First-principles data

Crystal  System  Functional  Remark  Lattice constant along the metal-oxygen chain axis [Å]  Lattice constant along the halogen-bridged axis [Å]  Thickness between its outer atomic planes [Å]  Metal dimerization (long minus short metal-metal distance across the halogen bridges) [Å]  2D stress along the metal-oxygen chain axis (positive if tensile) [N/m]  2D stress along the halogen-bridged axis (positive if tensile) [N/m]
NbOI2-type NbOCl2 monolayer  strain of -2% along the metal-oxygen chains, halogen-bridged lattice constant held, relaxed from polar initial positions  r2SCAN+rVV10  not checked against measurements; it has no polar well  3.788  6.680  3.91  0.833  -2.75  -0.07